When Fm-3m PtIn2(110) on I-42d AgAlTe2(101) is calculated with r2SCAN+rVV10 with HSE06 band edges (remark: this method failed a lab check: a barrier's change between two metals on one substrate), the n-type Schottky barrier height is 1.12 eV and the p-type Schottky barrier height is 0.845 eV.
We ran r2SCAN+rVV10 with HSE06 band edges on Fm-3m Au(100) on Fm-3m CsF(100) (remark: this method failed a lab check: a barrier's change between two metals on one substrate) and found that its n-type Schottky barrier height is 5.17 eV and its p-type Schottky barrier height is 2.17 eV.